Formula, Space group, Case, Functional, Remark, Formation energy from the elements [eV atom⁻¹]
hexagonal ordered ZrSe0.5Te1.5, P-6m2, ordered P3m1 structure with 15% unlike-atom pairs, PET-OMat-S (machine-learned potential), doubtful: it includes the strain energy of another functional's geometry, -0.87